| crystal | case | method | remark | r(Co–O) for the bond formed, product structure [Å] | r(C–Hf) for the bond formed, product structure [Å] |
|---|---|---|---|---|---|
| OH-terminated amorphous HfO2 (6.7 OH nm⁻²) | reaction CoCp(CO)2 → Co(CO)2* + C5H5* (CoCp(CO)2 = dicarbonyl(cyclopentadienyl)cobalt), cell footprint 1.19 nm² | r2SCAN+rVV10 | one patch of a glass that a learned potential made | 1.89 | 2.64 |